Pb₄Sn₃Te₇ (R3m, No. 160), (0001) in-plane biaxial strain of -2.4% by GGA-PBEsol => energy relative to the unstrained structure 7.579 meV atom⁻¹, mean in-plane stress (negative in compression) -1.476 GPa
CaSnTeO₆ (P312, No. 149), uniaxial [11̄00] strain of +2% by MACE-MPA-0 (machine-learned potential) => energy relative to the unstrained structure 2.865 meV atom⁻¹, uniaxial stress (+ tensile, − compressive) 3.290 GPa
Y₂Ni₄AlGe₃ (P4̄m2, No. 115), uniaxial strain ∥ [100]: +3%, transverse dimensions constant by SevenNet-0 (machine-learned potential) => energy relative to the unstrained structure 6.429 meV atom⁻¹, uniaxial stress (+ tensile, − compressive) 4.205 GPa
RbPbBi (P6₃mc, No. 186), (112̄0) in-plane biaxial strain of +3% by r2SCAN meta-GGA => energy relative to the unstrained structure 7.554 meV atom⁻¹, mean in-plane stress (negative in compression) 0.931 GPa
MoRh3Al2 (P4/mmm), +0.75% uniaxial strain along [001] by r2SCAN meta-GGA => energy relative to the unstrained structure 0.718 meV atom⁻¹, uniaxial stress (+ tensile, − compressive) 1.926 GPa
delafossite ScCuO₂ (R3̄m, No. 166), (112̄0) in-plane biaxial strain of +4.5% by r2SCAN meta-GGA => energy relative to the unstrained structure 50.47 meV atom⁻¹, mean in-plane stress (negative in compression) 13.56 GPa
Ir₂NiCu₂Al₅ (Cm, No. 8), (010) in-plane biaxial strain of +1.5% by PET-OMAD-S (machine-learned potential) => energy relative to the unstrained structure 4.995 meV atom⁻¹, mean in-plane stress (negative in compression) 3.637 GPa
SiO₂ (P2₁/c, No. 14), -2.25% (100) biaxial strain, out-of-plane dimension fixed by GGA-PBEsol => energy relative to the unstrained structure 1.570 meV atom⁻¹, mean in-plane stress (negative in compression) -0.844 GPa
NiAs-type ScTe (P6₃/mmc, No. 194), -1.5% (101̄0) biaxial strain, out-of-plane dimension fixed by SevenNet-0 (machine-learned potential) => energy relative to the unstrained structure 5.735 meV atom⁻¹, mean in-plane stress (negative in compression) -2.504 GPa
ordered Cd₀.₂Hg₀.₈Se₀.₆S₀.₂Te₀.₂ (C222₁, No. 20), (010) in-plane biaxial strain of -2% by r2SCAN meta-GGA => energy relative to the unstrained structure 3.051 meV atom⁻¹, mean in-plane stress (negative in compression) -0.826 GPa
epsilon-Ti₂N, strained +4.5% in shear between [110] and [001] by GFN1-xTB (tight binding) => energy relative to the unstrained structure 6.632 meV atom⁻¹, shear stress σs 3.811 GPa
Pb6CdSTe6 (R3m), +1% biaxial strain in the (0001) plane by GFN1-xTB (tight binding) => energy relative to the unstrained structure 1.290 meV atom⁻¹, mean in-plane stress (negative in compression) 0.711 GPa
Sc₂Pd₂Pb (P4/mbm, No. 127), (110) in-plane biaxial strain of +3% by r2SCAN meta-GGA (remark: doubtful) => energy relative to the unstrained structure 14.69 meV atom⁻¹
Ti₂Rh (I4/mmm, No. 139), uniaxial [001] strain of -3% by SevenNet-l3i5 (machine-learned potential) => energy relative to the unstrained structure 3.084 meV atom⁻¹, uniaxial stress (+ tensile, − compressive) -2.149 GPa
Ti₅C₂N₃ (Immm, No. 71), (001) in-plane biaxial strain of -1.5% by SevenNet-0 (machine-learned potential) => energy relative to the unstrained structure 7.432 meV atom⁻¹, mean in-plane stress (negative in compression) -8.193 GPa
InGa₅AsSb₅ (P3m1, No. 156), uniaxial [0001] strain of +2.4% by r2SCAN meta-GGA => energy relative to the unstrained structure 5.174 meV atom⁻¹, uniaxial stress (+ tensile, − compressive) 2.417 GPa
MnCo₇ (Fm3̄m, No. 225), +2% (001) biaxial strain, out-of-plane dimension fixed by MEAM (force field) => energy relative to the unstrained structure 11.20 meV atom⁻¹, mean in-plane stress (negative in compression) 7.690 GPa
A15 Cr₃Rh, (001) in-plane biaxial strain of -1% by SevenNet-l3i5 (machine-learned potential) => energy relative to the unstrained structure 3.679 meV atom⁻¹, mean in-plane stress (negative in compression) -4.879 GPa
SnGe2Si2 (Imm2), +1.5% uniaxial strain along [100] by PET-OMat-S (machine-learned potential) => energy relative to the unstrained structure 1.699 meV atom⁻¹, uniaxial stress (+ tensile, − compressive) 1.463 GPa
Co₂NiAl (Fm3̄m, No. 225), uniaxial [111] strain of -1.6% by SCAN (remark: doubtful) => energy relative to the unstrained structure 3.929 meV atom⁻¹, uniaxial stress (+ tensile, − compressive) -6.434 GPa
Fe₃PtPd₂Ni₂ (Amm2, No. 38), (010) in-plane biaxial strain of +1% by PET-OMat-S (machine-learned potential) => energy relative to the unstrained structure 1.610 meV atom⁻¹, mean in-plane stress (negative in compression) 1.916 GPa
ordered Mg₂Si₀.₅Ge₀.₅O₄ (F4̄3m, No. 216), (001) in-plane biaxial strain of +0.75% by GGA-PBEsol => energy relative to the unstrained structure 0.963 meV atom⁻¹, mean in-plane stress (negative in compression) 2.379 GPa
ordered Sc₄.₅Al₁.₅N (P3̄m1, No. 164), (0001) in-plane biaxial strain of -1.5% by MACE-MPA-0 (machine-learned potential) => energy relative to the unstrained structure 5.469 meV atom⁻¹, mean in-plane stress (negative in compression) -3.199 GPa
CuAl₈ (I4/mmm, No. 139), +2% (001) biaxial strain, out-of-plane dimension fixed by MACE-MPA-0 (machine-learned potential) => energy relative to the unstrained structure 6.751 meV atom⁻¹, mean in-plane stress (negative in compression) 3.288 GPa
MgLa3Ru (Pm-3m), -0.5% biaxial strain in the (001) plane by PET-MAD-S 1.6 (machine-learned potential) => energy relative to the unstrained structure 0.200 meV atom⁻¹, mean in-plane stress (negative in compression) -0.194 GPa
Mo₃Ru₃Ga₂ (R3m, No. 160), (0001) in-plane biaxial strain of +1% by PET-MAD-S 1.6 (machine-learned potential) => energy relative to the unstrained structure 3.416 meV atom⁻¹, mean in-plane stress (negative in compression) 3.857 GPa
chalcopyrite ZnGeAs₂, +3% (100) biaxial strain, out-of-plane dimension fixed by r2SCAN meta-GGA => energy relative to the unstrained structure 18.83 meV atom⁻¹, mean in-plane stress (negative in compression) 4.168 GPa
cubic KNbO₃, uniaxial [001] strain of +0.5% by DFT-LDA => energy relative to the unstrained structure 0.407 meV atom⁻¹, uniaxial stress (+ tensile, − compressive) 2.093 GPa
Ti₅Mg₂ (C2/m, No. 12), uniaxial strain ∥ [010]: +2.25%, transverse dimensions constant by EAM (force field) => energy relative to the unstrained structure 3.814 meV atom⁻¹, uniaxial stress (+ tensile, − compressive) 2.806 GPa
ordered In₀.₈Ga₀.₂As₀.₂Sb₀.₈ (Imm2, No. 44), +1.6% (001) biaxial strain, out-of-plane dimension fixed by r2SCAN meta-GGA (remark: doubtful) => energy relative to the unstrained structure 5.162 meV atom⁻¹
In₄AlN₄Sb (R3m, No. 160), (0001) in-plane biaxial strain of +1% by PET-MAD-S 1.6 (machine-learned potential) => energy relative to the unstrained structure 2.295 meV atom⁻¹, mean in-plane stress (negative in compression) 2.112 GPa
SnSi4CGe4 (I-4m2), +4.5% shear strain between [110] and [001] by MACE-MPA-0 (machine-learned potential) => energy relative to the unstrained structure 3.455 meV atom⁻¹, shear stress σs 1.243 GPa